DFT results

crystal, system, theory, remark, segregation energy from its most stable site in bulk Cu (negative if bound) (most stable site) [eV]
Ag-decorated Σ5(001) twist GB in fcc-Cu, 1.56 solute atoms/nm², r²SCAN, this method missed its lab check, -0.52